Computed values

ωB97M-V//ωB97X-D3(BJ) gives the polar dissociation of an isolated SbOCl3 molecule by electron impact to isomerized SbOCl2⁺ and Cl⁻ (remark: not checked against measurements; unsure, as CCSD(T) disagrees) a thermochemical onset at 0 K of 8.26 eV. LAK on r2SCAN geometries predicts that an O atom (neighbours Zn at 1.85 Å (which has 4 O), Zn at 1.93 Å (4 O), In at 2.12 Å (6 O); 2.59 Å from the defect) at interstitial H (charge 0; as H on metal; nearest metals Zn at 1.7 Å, In at 1.9 Å, In at 3.4 Å, In at 3.5 Å and Zn at 3.6 Å) in amorphous In-Ga-Zn oxide (In:Ga:Zn = 3:1:1) (remark: a learned potential made the glass; the structure isn't a minimum in HSE06; this form is never the stable one in HSE06) has an A_iso(¹⁷O) of -34.5 MHz, a ¹⁷O hyperfine principal value (smallest in magnitude) of -13.7 MHz, a principal value of A(¹⁷O) with the second-largest magnitude of -13.8 MHz and a ¹⁷O hyperfine principal value (largest in magnitude) of -76.1 MHz.